Computed values

When H_i in a-In-Al-O (In:Al = 2:1) (E_F − E_CBM = 0, Δμ = 0 with respect to ½H₂) is calculated with DFT-HSE06 (remark: a learned potential made the glass; not checked against measurements), the standard deviation over sites of the formation energy (charge +1) is 0.17 eV and the standard deviation over sites of the formation energy (charge -1, counting only the hydride at -1) is 0.24 eV.